{"formula": "Bi at the coincidence interface of Cu(111) with Si-terminated 3C-SiC(111)", "case": "most stable site, one solute atom per 0.72 nm², matched at 13:9 surface cells, rotated by 13.9°, SiC strained by -1.4% and -1.4%", "xc": "r2SCAN", "remark": "an idealized interface, with no sites tried inside the SiC", "shortest Bi–Si interatomic distance involving the solute [Å]": 2.57, "shortest Bi–Cu interatomic distance involving the solute [Å]": 2.65, "shortest Bi–C interatomic distance involving the solute [Å]": 3.45, "Bader partial charge of the Bi impurity atom [e]": -0.10, "Hirshfeld magnetic moment of the Bi solute [μB]": 0.00, "atomic volume of the Bi solute (Voronoi) [Å3]": 14.6}